First-principles data

ωB97M-V//PBE0-D3(BJ) predicts that the gas-phase reaction W(C2Me2)(CO)5 → W(C2Me2)(CO)4 + CO (C2Me2: 2-butyne) (remark: this method missed its lab check) has a ΔH_diss(298 K) of the bond of 63.5 kJ mol⁻¹, a reaction Gibbs energy, ΔrG, at T = 298 K and p = 1 bar of 20 kJ mol⁻¹, a reaction Gibbs energy, ΔrG, at T = 500 K and p = 1 bar of -9 kJ mol⁻¹ and a reaction Gibbs energy, ΔrG, at T = 700 K and p = 1 bar of -37 kJ mol⁻¹.
DFT (PBEsol) predicts that rutile TiO2 with 2 Sc for Ti and 1 O vacancy in 8 formula units (lowest arrangement found, (110) film clamped to the lattice of MoO2, space group Cm, the ideal rutile cell's axes a ≤ b, single domain at 0 K and fixed strain) (remark: the same calculation in r2SCAN+rVV10 missed its lab check; for one orientation of the dopants; undoped rutile TiO2 comes out much too soft) has a minimum principal static relative permittivity of 10.1, an intermediate principal static relative permittivity of 24.6 and a largest eigenvalue of the static dielectric tensor of 47.3.
PBEsol on r2SCAN+rVV10 geometries predicts that a coherent periodic TiO₂/SnO₂ multilayer in the anatase structure with (001)-oriented layers (3/1 cation-layer repeat, stress σ = 0, SG P4̄m2, ideal anatase axes, a ≤ b) (remark: not checked against measurements) has an average Born effective charge of O along the a axis of -2.93 e, an average O Born charge Z* parallel to b of -2.93 e and a mean cc component of the Born effective charge tensor of O of -2.62 e.
rev-vdW-DF2//r2SCAN+rVV10 predicts that the etch step *RuO + *O → RuO2(g) (the Ru is an adatom, and takes O from the terrace) on Ru(0001) bearing 4.0 terrace O per nm² (lateral cell area of 1.01 nm²) (remark: not checked against measurements; a structure isn't fully relaxed) has a ΔE_rxn with the product adsorbed in its lowest-energy form found of -0.48 eV.